DFT results

When hexagonal Pd2Ge [P-62m] (r2SCAN structure) is calculated with LAK, the mean Fermi velocity is 8.51 ×10⁵ m/s.
When C atom detachment from a C6* chain to give CCCCC* + C* on Rh(111) (chain-C6: a chain of bare carbon atoms) is calculated with harmonic transition-state theory on r²SCAN+rVV10//rev-vdW-DF2 (remark: the same calculation in rev-vdW-DF2 missed its lab check on barriers; the slab's lower magnetic state isn't used), the log10 of the forward rate constant in s⁻¹ (200 °C) is 0.2, the log10 of the forward rate constant in s⁻¹ (300 °C) is 2.2, the log10 of the forward rate constant in s⁻¹ (400 °C) is 3.7 and the log10 of the backward rate constant in s⁻¹ (300 °C, per site at unit coverages) is -0.4.
We ran DFT (r2SCAN) on an N vacancy with added H near the interface of pseudomorphic Al0.25Ga0.75N on GaN(0001) (interface 1 (Al₀.₂₅Ga₀.₇₅N on Ga-polar GaN(0001)), 1.6 Å into the GaN) (remark: one site in one model; the passivant doesn't stay bonded at the defect; not checked against measurements) and found that its binding energy (positive if bound) relative to a free H atom (charge +2 before and after) is 3.38 eV, its binding energy (positive if bound) relative to a free H atom (Fermi level at the VBM of GaN) is 3.26 eV and its binding energy (positive if bound) relative to a free H atom (Fermi level at mid-gap of GaN) is 2.08 eV.
When the I-loss channel forming PtI⁻ in DEA to gaseous PtI₂ is calculated with PBE0-D3(BJ)//ωB97X-D3(BJ) (remark: not checked against measurements), the thermochemical threshold energy at 0 K is 0.51 eV.
We ran DFT (r2SCAN) on a-In-Zn-O (In:Zn = 1:3) containing an H_i defect (charge state q = +1, hydroxyl with r(O–In) = 2.10, 2.20, 2.32 Å and r(H···O) = 1.92 Å to the next O) (remark: a learned potential made the glass; this method's wavenumbers just missed their lab check) and found that its harmonic O-H stretch wavenumber is 3562 cm-1, its O-H bond length is 0.973 Å and its Bader charge of H is 0.58 e.
When Si₃Ge (P-4m2) with 4.17% P occupancy of the Si sites (dopant density 1.5×10²¹ cm⁻³) (ordered alloy, periodic array of neutral dopants, site beside 4 Si, at the undoped r2SCAN lattice, site symmetry -42m, no spin-orbit coupling) is calculated with LAK on r²SCAN geometries (remark: the same calculation in HSE06 missed its lab check; another form is close in energy, and other methods may prefer it), the optical effective mass (undoped host with as many electrons in rigid bands) is 0.473 m_e and the unscreened plasma energy (undoped host with as many electrons in rigid bands) is 2.10 eV.
When Al(N(CH3)2)Br adsorbed on Al-terminated Al3Ta(110) is calculated with r²SCAN+rVV10//rev-vdW-DF2 (remark: the same calculation in rev-vdW-DF2 missed its lab check), the formation energy (against Al(s), HBr(g), CH4(g), NH3(g) and H2(g)) is -1.12 eV.
When a substitutional Zn impurity at the C site in 3C-SiC (+4 charge state, Zn relaxes to an interstitial-like position next to the vacated site, phonon scattering by free carriers not included) is calculated with PBEsol (partly with r²SCAN force constants) + T-matrix and Boltzmann transport (remark: the same calculation in r2SCAN missed its lab check on dopants that give free carriers; the defect's scattering is probably a little low; may not be converged in the phonon mesh; from a small supercell, whose images affect the defect strongly), the threshold defect concentration (lowering the lattice thermal conductivity at 300 K by 10%) is 1.6e+18 cm⁻³ and the threshold defect concentration (lowering the lattice thermal conductivity at 300 K by 50%) is 3e+19 cm⁻³.
We ran PBEsol (partly with r²SCAN force constants) + T-matrix and Boltzmann transport on a substitutional Mo impurity at the Zn site in wurtzite ZnO (charge state +4, free-carrier scattering neglected, defect concentration 1 × 10²⁰ cm⁻³, directionally averaged) (remark: the same calculation in r2SCAN missed its lab check on dopants that give free carriers; the defect's scattering is probably a little low; the change in the bonds probably reaches beyond the atoms calculated; rough, as a distortion around the defect is nearly unstable) and found that its lattice thermal conductivity at 300 K (free paths limited by boundaries to 20 nm) is 6.39 W/(m K), its lattice thermal conductivity at 300 K (free paths limited by boundaries to 100 nm) is 9.19 W/(m K) and its lattice thermal conductivity at 300 K (free paths limited by boundaries to 1000 nm) is 12.5 W/(m K).
We ran transition-state theory on optB88-vdW//r²SCAN+rVV10 (no better than guessing on published processes) on the initial uptake of MoO2Cl2 after the inhibitor (dimethylamino)trimethylsilane (100 Pa; a layer with a one-molecule gap in each cell wherever it stays, which leaves bare HfO2 with none) on bare Mo(110) versus bare amorphous HfO2 (under 10 Pa of precursor) (remark: r2SCAN+rVV10 missed its lab check on sticking probabilities; first steps on ideal surfaces, not a film's selectivity; one patch of a glass that a learned potential made; the limits are for a further step that takes 1 s or no time; this approach missed its lab check on selectivity; uptake on Mo(110) may be too high; uptake on bare HfO2 may be too high) and found that its lower limit of log10 of the uptake rate on Mo(110) over that on bare HfO2 (550 °C) is 0.0 and its upper limit of log10 of the uptake rate on Mo(110) over that on bare HfO2 (550 °C) is 2.2.
When the reaction O(surface) + Br2(g) → 2 Br(surface) + 1/2 O2(g) on reconstructed clean β-Ga₂O₃(010) surface after replacement of 2.9 O atoms per nm² with 2 Br each (surface area of 1.37 nm² per cell) is calculated with RPBE//r²SCAN+rVV10 (remark: not checked against measurements; a rebuilt layer, which a real surface needn't reach), the mean reaction energy (from zero up to this coverage) is -0.43 eV.
We ran optB88-vdW//rev-vdW-DF2 on scission of surface-bound CH₂N(CH₂)CH₂C(CH₂)O into surface-bound CH₂C(CH₂)O and CH₂NCH₂ on Cu(111) (remark: the same calculation in rev-vdW-DF2 missed its lab check) and found that its activation barrier from the adsorbed reactant is 0.97 eV.
When N/Ni(100) with 1.0 N atoms nm⁻² adsorbed on the originally clean surface (surface area of 0.96 nm² per cell) is calculated with r²SCAN+rVV10 (remark: its electronic state is in doubt; this method missed its lab check on level shifts), the work function is 5.11 eV and the change in work function from the unmodified surface is 0.05 eV.
When an In atom (with a share of the trapped electrons; neighbours O at 2.09, 2.22, 2.32 and 2.33 Å; nearest metal Zn at 2.49 Å; 3.37 Å from the defect) at interstitial H (charge -1; as a hydroxyl; nearest metals Ga at 2.3 Å, Zn at 2.5 Å, Zn at 2.6 Å, In at 3.0 Å and Zn at 3.1 Å) in amorphous InGaZnO₄ cooled from the melt at 3 K/ps is calculated with r²SCAN ΔSCF (remark: not checked against measurements; a learned potential made the glass; it may ionize in a larger cell; metals trap two of the electrons, and in HSE06 such forms are almost never as stable as charge +1; without the cell's charged background, about 0.2 eV higher per unit of positive charge), the core-level In 3d binding-energy shift (relative to its element's mean in the defect-free film) is -0.58 eV.
We ran harmonic transition-state theory on optB88-vdW//rev-vdW-DF2 on the ligand-loss step on Al/Rh-terminated RhAl(110) (Rh(CH₃CH(CH₂)CH₃)F₅* → RhF₅* + CH₃CH(CH₂)CH₃*) (remark: the same calculation in rev-vdW-DF2 missed its lab check on barriers; only an estimate, as no saddle converged; a reactant or product has no intact minimum) and found that its log10 of the backward rate constant in s⁻¹ (300 °C, per site at unit coverages) is -5.4.
When H2 adsorbed on O-bound (ethylcyclopentadienyl)ruthenium fragment from the reaction of (EtCp)2Ru with surface O-H (byproduct EtCpH) on amorphous Ta₂O₅ having 4.7 OH per nm² (A = 1.27 nm² per cell) is calculated with optB88-vdW//r²SCAN+rVV10 (remark: not checked against measurements; one patch of a glass that a learned potential made; the adsorbed molecule has a nearly broken bond; the slab has a lower form), the molecular adsorption energy (negative if bound) is -0.39 eV.